DFT results

With rev-vdW-DF2//r²SCAN+rVV10, we obtain for the etch step (*Si)SiH2F + HCl(g) → *SiH + SiH2ClF(g) (HCl breaking the last Si-Si back bond) on Si(111), with one H on each top Si atom (1.15 nm² cell) (remark: not checked against measurements) an adsorption energy before reaction (negative if bound) of -0.21 eV, an energy change of reaction, separated reactants to products after desorption of -0.73 eV, a ΔE from separated reactants to adsorbed products, prior to desorption of -0.91 eV and a product desorption energy of 0.18 eV. Calculations on LaRu2Ge2 (I4/mmm) (r2SCAN structure) with DFT-PBEsol yield an areal ballistic conductance for transport normal to the (001) plane of 0.614 ×10¹⁵ S/m², an areal ballistic conductance for transport normal to the (100) plane of 0.324 ×10¹⁵ S/m², an areal ballistic conductance for transport normal to the (110) plane of 0.350 ×10¹⁵ S/m², an areal ballistic conductance for transport normal to the (101) plane of 0.390 ×10¹⁵ S/m² and an areal ballistic conductance for transport normal to the (111) plane of 0.360 ×10¹⁵ S/m². Calculations on a complex of a B-on-Ga substitution and a vacancy on the N sublattice in hexagonal gallium mononitride (lowest-energy structure taken separately for each charge) with DFT (r2SCAN) (remark: its two charges lie on unlike sites or axes; not checked against measurements) yield a trap level Et − Ev (3+/+) of 0.17 eV, a pressure coefficient of the (+3/+1) transition level relative to the valence band maximum of -40 meV/GPa and a pressure coefficient of the energy separation from the (+3/+1) level up to the CBM of 76 meV/GPa. With PBEsol on r²SCAN+rVV10 geometries, we obtain for a freestanding (100)-oriented film of rocksalt MgO (Fm-3m, 8 cation layers thick) (2×2 surface unit cell, area 35 Å², H2O adsorbed on both sides, 2 on each) (remark: not checked against measurements; sensitive to the arrangement of H) an abs. face-to-face vacuum-level offset of 0.01 eV. Calculations on an O atom (bonded to 1 In, 2 Ga and 1 Zn; 3.56 Å from the defect) at an O vacancy holding two H (charge +2; as one H on metal and a hydroxyl; the missing O was bonded to 1 In and 3 Zn; nearest metals Zn at 1.9 Å, Zn at 2.0 Å, Zn at 2.4 Å, In at 2.6 Å and Ga at 3.1 Å) in In-Ga-Zn oxide (amorphous, 1:1:4 metal atomic ratio) with DFT (r2SCAN) (remark: not checked against measurements; a learned potential made the glass; without the cell's charged background, about 0.2 eV higher per unit of positive charge; with the core hole its sign may differ) yield an O 1s binding energy shift in the initial-state approximation, relative to the O mean in the pristine film of 0.65 eV and an initial-state contribution to the O 1s binding energy shift, referenced to the same atom with no defect present of 0.01 eV. With DFT (r2SCAN), we obtain for a complex of a C-on-As substitution and a vacancy on the As sublattice in zinc-blende aluminium arsenide (F-43m) (lowest-energy structure taken separately for each charge) (remark: the pair may not be bound; not checked against measurements) a trap level Et − Ev (0/2-) of 1.49 eV, a pressure coefficient of the (0/-2) transition level relative to the valence band maximum of -29 meV/GPa and a pressure coefficient of the energy separation from the (0/-2) level up to the CBM of 9 meV/GPa. With harmonic transition-state theory on rev-vdW-DF2, we obtain for NH3(ads) → NH2(ads) + H(ads) on IrAl(110) with mixed Al/Ir termination (remark: this method missed its lab check on barriers) a base-10 logarithm of the forward reaction rate constant in s⁻¹ at 200 °C of 3.3, a base-10 logarithm of the forward reaction rate constant in s⁻¹ at 300 °C of 4.9, a base-10 logarithm of the forward reaction rate constant in s⁻¹ at 400 °C of 6.1, a log10 of the reverse rate constant in s⁻¹ at 300 °C, per site at unit coverages of 2.5 and a log10 of the reactive uptake coefficient per gas-surface collision at T = 300 °C of -3.1. Calculations on Cu_5/α-cristobalite SiO2(101) with 4.9 single Si–OH groups per nm² (energetically preferred 3D or upright adsorption geometry) with r²SCAN+rVV10 (remark: may include a change of the surface itself) yield a closest Cu···Cu contact within the cluster of 2.29 angstrom, a nearest-neighbour distance to surface O of 2.08 angstrom, a total Bader charge of the cluster of 0.11 e, a sum of the Hirshfeld spin moments of the cluster atoms of 0.7 μB and an energy to detach the cluster from the support with its shape held frozen (positive if bound) of 1.67 eV. With HSE06 on r²SCAN geometries, we obtain for an isolated Na atom dissolved in sp²-bonded a-BN (q = +1, midgap Fermi level, mean over the most stable site in each supercell) (remark: not checked against measurements; the glass is a bond-switching model; the glass settled further in some cells) a solution energy (atomic Na reference) of -2.63 eV. With PBE0-D3(BJ) on r²SCAN+rVV10 geometries, we obtain for the reaction Al-N + HBr → Al-Br + H-N of one molecule with one Al-N bond in vitreous AlN (attack at the Al of one AlN4 unit, on a typical 1.9 Å bond whose leaving N is shared by 4 Al at 112°, 116° and 121° to it) (remark: a learned potential made the glass) a calculated HOMO–LUMO gap at Γ of the initial molecule-free cell of 4.45 eV. Calculations on perovskite SrTiO3 with 1 La for Sr and 1 Al for Ti in 4 formula units (lowest arrangement found, (001) film at -3% biaxial strain, space group P2, pseudocubic axes a ≤ b, single domain at 0 K and fixed strain) with DFT-PBEsol (remark: the same calculation in r2SCAN+rVV10 missed its lab check; for one orientation of the dopants; omits the quantum motion that keeps real SrTiO3 non-polar) yield a large-signal out-of-plane permittivity over ±1 MV/cm of 109, an induced polarization along the film normal at E = 1 MV/cm (stiffer bias polarity) of 9.47 μC cm⁻² and a dielectric energy storage density under 1 MV/cm perpendicular to the film for the stiffer field sign of 4.24 J/cm³. With ωB97M-V//ωB97X-D3(BJ), we obtain for the gas-phase dissociative ionization e⁻ + BBrI2 → BBrI⁺ + I + 2 e⁻ (remark: not checked against measurements) a thermochemical onset at 0 K of 10.22 eV. With DFT (LDA), we obtain for Ca and Hf co-doped wurtzite AlN (8.33% and 8.33% of cation sites, respectively) ((0001) growth plane, -1% biaxial strain, disorder represented by a single quasi-random Al40Ca4Hf4N48 supercell) (remark: not checked against measurements) a static k value perpendicular to the c-axis at fixed strain of 8.97 and a static dielectric constant parallel to c at constant strain, ε∥^S of 11.15. Calculations on Ni2Al3 (P-3m1) (off-stoichiometric, +0.2 at.% Ni) with PBEsol + transition-state theory with r²SCAN vibrations (remark: the same calculation in r2SCAN missed its lab check on diffusion in compounds; leaves out a mechanism that could be faster; a lower path may exist) yield a diffusion activation energy Q in the c direction at 300 °C for net transport of entire formula units (not tracer diffusion) of 3.55 eV, a common logarithm of the c-axis net-transport diffusivity (not the tracer value) of whole formula units in cm²/s at 100 °C of -49.9, a common logarithm of the c-axis net-transport diffusivity (not the tracer value) of whole formula units in cm²/s at 300 °C of -32.8 and a common logarithm of the c-axis net-transport diffusivity (not the tracer value) of whole formula units in cm²/s at 400 °C of -28.2. With r²SCAN+rVV10, we obtain for one W atom on free-standing monolayer 1H-WS2 with a vacancy of one W and all its six S neighbours (where it lands, in a periodic sheet of 74 atoms) a highest occupied eigenvalue aligned to the electrostatic vacuum potential on the atom's side of -5.63 eV and an E_LUMO vs. vacuum level on the side with the atom of -5.29 eV. With HISS, we obtain for a Si₂Ge-back-bonded Ge dangling bond near the interface of SiO2 with strain-free Si0.5Ge0.5(001) (1.4 Å into the Si0.5Ge0.5 from interface 1, total charge 0, reaction: Ge• + H2 → Ge-H + H) (remark: one path at one site in one model; the released atom ends up bonded, not free; an end point may not be fully relaxed; the same calculation in HSE06 missed its lab check) a forward reaction barrier of 1.36 eV, a back-reaction barrier, Eb,rev of 0.96 eV and a reaction energy of 0.40 eV. Calculations on a free-standing (001) slab of monoclinic (P21/c) Hf0.5Zr0.5O2 with 2 cation layers (alternating Hf and Zr planes, 2 H2O adsorbed per 27 Å² cell on each surface) with one-shot HSE06 on r²SCAN+rVV10 orbitals and geometries (remark: the same calculation in r2SCAN+rVV10 missed its lab check) yield an E_surf (mean of both faces, relative to the crystal and free H2O at 0 K) of 0.05 J/m² and an average adsorption energy E_ads per H2O molecule, referenced to the clean slab (negative if favourable) of -1.429 eV. With DFT (r2SCAN), we obtain for a complex of a Ga-on-Al substitution and the O self-interstitial in alpha-aluminium oxide (R-3c) (charge 0, C1 symmetry, local vibrational mode: the only one, mainly a stretch of O-O) a proportion of the vibrational mode's kinetic energy localised on the oxygen of the defect of 0.50, a fraction of the mode's kinetic energy on one O atom 1.46 Å from the defect O atom of 0.48 and an angle of the mode eigenvector to the crystallographic c axis at the defect's oxygen atom of 52 deg. Calculations on the reaction Mo(PhEt)2 → C16H19Mo* + H* (by C-H scission; Mo(PhEt)2 = bis(ethylbenzene)molybdenum) at a full inhibitor layer of aniline (bound by aniline → C6H6N* + ½ H2; 2.0 per nm²) on bare W(110) (1.48 nm² cell, gas at 10 Pa) with transition-state theory on r²SCAN+rVV10 (remark: not checked against measurements; a structure isn't fully relaxed; assumes that the H is carried off; with estimated vibrations) yield a log10 of the net rate per site in s⁻¹ at 150 °C, ignoring competing reactions of 4.2, a log10 of the net rate per site in s⁻¹ at 250 °C, ignoring competing reactions of 4.1 and a log10 of the net rate per site in s⁻¹ at 350 °C, ignoring competing reactions of 4.1. Calculations on H⁺ fragment ion production via e⁻ + GeH3Br → GeH2Br + H⁺ + 2e⁻ in the gas phase with PBE0-D3(BJ)//ωB97X-D3(BJ) (remark: not checked against measurements) yield a thermochemical onset at 0 K of 16.98 eV. With CCSD(T)//ωB97X-D3(BJ), we obtain for BBr(g) + e⁻ → B(g) + Br⁻(g) (remark: not checked against measurements) a thermochemical onset at 0 K of 1.06 eV. With LDA on r²SCAN+rVV10 geometries, we obtain for a substrate-free ZrO2 film 2 cation layers thick, cut parallel to the (001) plane of the tetragonal P42/nmc crystal (indexed with a = 3.6 Å, b = 3.6 Å, c = 5.2 Å, coverage of 2 H2O per 26 Å² on each surface) (remark: not checked against measurements) an energy of the uncleaved crystal above the bulk monoclinic phase (space group P21/c) of 54.7 meV per cation. With r²SCAN+rVV10, we obtain for one triplet O2 molecule in vitreous HfSiO4 (at one cell's bottleneck, in a ring of 3 Hf, 4 Si and 7 O atoms, centred 1.88 Å from the nearest atom of the undisturbed glass, closest contact O to O 2.37 Å, at the transition state) (remark: a learned potential made the glass; bonds of the glass change; the search can miss sites where the gas takes an electron or reacts; the energy may include a settling of the glass) a harmonic vibrational frequency of the guest's highest mode with the glass atoms frozen of 1610 cm^-1, a 2nd highest harmonic frequency from the guest-only partial Hessian of 340 cm^-1, a 3rd highest harmonic normal-mode frequency of the gas species with the glass network fixed of 310 cm^-1, a rigid-host harmonic frequency ω of guest mode 4 (in descending order of frequency) of 140 cm^-1 and a rigid-host harmonic frequency ω of guest mode 5 (in descending order of frequency) of 110 cm^-1. With PBEsol on r²SCAN+rVV10 geometries, we obtain for a free-standing (100) slab of monoclinic (P21/c) HfO2 with 4 cation layers (adsorbate-free) (remark: not checked against measurements) an E_surf (mean of both faces) of 1.81 J/m², an energy with respect to the bulk monoclinic (P21/c) phase of 767.9 meV per cation and an abs. face-to-face vacuum-level offset of 0.00 eV.